Computed values

η-AuSn4 in Ccce, (100) surface, 6.6 Å film
functional: PBEsol
WF: 4.13 eV

chalcopyrite silver indium selenide, Na_{In} center, substituted fraction x = 1/8
functional: r2SCAN
substitution energy E_sub: 1.23 eV

intermetallic Nb5VCoRh in Pmm2, No. 25
functional: PET-OMat-S (machine-learned potential)
formation energy per atom: -0.13 eV atom⁻¹

intermetallic LaPd8Ni4 in I4/mmm, No. 139, neutral N_{i} center, calculated in a cell of 26 atoms
functional: HSE06
remark: doubtful: the cells may be in different spin or electronic states, so their differences needn't come from the stated change
net μ_spin per cell: 7.412 μB
maximum local spin moment: 1.476 μB

calcium copper zinc germanide Ca2CuZn4Ge3 in P-4m2, No. 115, neutral Cu_{i} center, vs. pure elements, 30 atoms/cell
functional: r2SCAN
energy of formation: 1.09 eV

intermetallic Ce2Ru2Al, slab model of the (010) surface, around 10 angstroms thick, outermost cerium swapped out for lanthanum
functional: PBEsol
nearest-neighbor distance averaged over all atoms: 2.553 Å
vertical distance between the top and bottom atoms: 8.737 Å
nearest-neighbour separation between a substitutional atom and the host film: 2.604 Å

cesium zinc silicide Cs2ZnSi in Cmcm, No. 63
functional: PBEsol
minimum optical phonon frequency ω_min at the Γ point (imaginary modes negative): 33.60 1/cm

cerium nickel aluminum silicide CeNiAl3Si in Cm, No. 8
functional: PET-OMat-S (machine-learned potential)
volume per atom: 17.1 A^3/atom

Mn6Ge2P in P-62m, No. 189
functional: optB88-vdW
density of states within about 0.4 eV of the Fermi energy: 0.841 states/eV per atom
electron spin polarization in an energy window around EF: 41.12 %
maximum local spin moment: 2.565 μB

zirconium titanium tin sulfide ZrTi2Sn2S10 in C2/m, No. 12, two-dimensional structure, 1-layer
functional: HSE06+D3(BJ)
computed minimum direct energy gap: 1.809 eV
orientationally averaged effective hole mass (harmonic average): 0.418 m0

intermetallic FePd2Cu in I4/mmm, No. 139, (100) surface plane, 7.8 Å thick film
functional: r2SCAN
density of states within about 0.2 eV of the Fermi energy: 0.657 states/eV per atom
electron spin polarization in an energy window around EF: -58.51 %
maximum local spin moment: 3.502 μB

zinc indium sulfide in P-42m, No. 111
functional: HSE06
formation energy per atom: -0.75 eV atom⁻¹

intermetallic Re2Al in I4/mmm, No. 139
functional: r2SCAN
density of states within about 0.4 eV of the Fermi energy: 0.422 states/eV per atom

lead cadmium iodide PbCdI4 in C2/m, No. 12
functional: PET-OMat-S+D3(BJ) (machine-learned potential)
bulk elastic modulus: 15 GPa

YRhPdZn in F-43m, (110) surface, 11.4 Å film
functional: HLE17
density of states within about 0.2 eV of the Fermi energy: 0.484 states/eV per atom

intermetallic Y2PdGa7 in P4mm, No. 99, neutral V_{Y} center (next to 16 Ga), vs. pure elements, 30 atoms/cell
functional: PBEsol
energy of formation: 2.77 eV

BaMgAu in P-6m2, K substituting for Ba, 1 in 8
functional: optB88-vdW
remark: doubtful: it includes the strain energy of another functional's geometry
substitution energy E_sub: 0.79 eV

Sc2CF2 in P-3m1, No. 164, two-dimensional structure, 2-layer slab
functional: HSE06+D3
electron affinity: 3.48 eV

intermetallic YMnPt6 in P4/mmm, No. 123, Zn_{Pt} center (next to 4 Mn and 8 Pt), substituted fraction x = 1/24
functional: HSE06
remark: doubtful
net μ_spin per cell: 20.64 μB

ordered Ga0.125Al0.875Sb0.875As0.125 in Pmm2, No. 25
functional: r2SCAN
orientationally averaged effective hole mass (harmonic average): 0.193 m0
formation energy referenced to the Pmm2 phases of GaAl7As8 and GaAl7Sb8: 22.36 meV/atom

ordered In0.2Ga0.8As0.8Sb0.2 in Cm, No. 8, (010) surface plane, 4.1 Å thick film
functional: PBEsol
ionization energy: 5.11 eV

Ta2TeSe2 in Pm, No. 6
functional: PBEsol
formation energy per atom: -0.62 eV atom⁻¹

Ba2LaRuO6 in R-3, Pt substituting for Ru, 1 in 4
functional: r2SCAN
remark: not the ground state
net μ_spin per cell: 8 μB
maximum local spin moment: 1.738 μB

Pb2BiBr in R-3m
functional: PBEsol
volume per atom: 33.3 A^3/atom